DFT results

Task: estimate the r²SCAN+rVV10 result for tricarbonyl(trimethylenemethane)ruthenium adsorbed on a full inhibitor layer of 1,3-dimethylimidazol-2-ylidene (bound by IMe → C5H7N2* + ½ H2; 3.8 per nm²) on bare ruthenium(0001) (1.57 nm² of surface per supercell).
Answer: shortest distance from the molecule's H to an inhibitor's C 2.60 Å, height of the precursor's Ru above the undisturbed layer's top heavy atom 3.3 Å and net Bader charge of the adsorbed molecule -0.05 e

Q: What does r²SCAN+rVV10 give for tetrakis(dimethylamido)hafnium adsorbed on a full inhibitor layer of trimethoxy(propyl)silane (bound by Si(nPr)(OMe)3 + H* → SiC5H13O2* + CH4O; 2.5 per nm²), less one molecule per cell, on amorphous HfO2 film surface with an areal OH density of 6.7/nm² (1.19 nm² of surface per supercell) (remark: one patch of a glass that a learned potential made)?
A: The shortest distance from the molecule's H to an inhibitor's C is 2.57 Å, the height of the precursor's Hf above the undisturbed layer's top heavy atom is 0.8 Å and the net Bader charge of the adsorbed molecule is 0.02 e.

Q: What does r²SCAN+rVV10 give for bis(ethylbenzene)molybdenum adsorbed on a full inhibitor layer of butanethiol (bound by BuSH → C4H9S* + ½ H2; 5.6 per nm²) on clean TiN (100) facet (1.78 nm² of surface per supercell) (remark: its electronic state is in doubt; the reference layer relaxed to a lower form)?
A: The shortest distance from the molecule's H to an inhibitor's C is 2.68 Å, the height of the precursor's Mo above the undisturbed layer's top heavy atom is 4.5 Å and the net Bader charge of the adsorbed molecule is 0.17 e.

Q: What does r²SCAN+rVV10 give for bis(ethylcyclopentadienyl)ruthenium adsorbed on a full inhibitor layer of ethanol (bound by EtOH → C2H5O* + ½ H2; 6.7 per nm²), less one molecule per cell, on bare W(110) (1.48 nm² cell) (remark: the reference layer relaxed to a lower form)?
A: The shortest distance from the molecule's H to an inhibitor's C is 2.69 Å, the height of the precursor's Ru above the undisturbed layer's top heavy atom is 3.1 Å and the net Bader charge of the adsorbed molecule is 0.01 e.